First-principles data

r2SCAN gives Sn3PdIrRhLa3 (P-6) an interband ε2 (0.5 eV) of 32, an interband ε2 (0.75 eV) of 16, an interband ε2 (1 eV) of 14, an interband ε2 (1.25 eV) of 21, an interband ε2 (1.5 eV) of 25 and an interband ε2 (2 eV) of 23.
r2SCAN gives AuNi3C (Pm-3m) an interband ε2 (3 eV) of 9.6 and an interband ε2 (5 eV) of 8.3.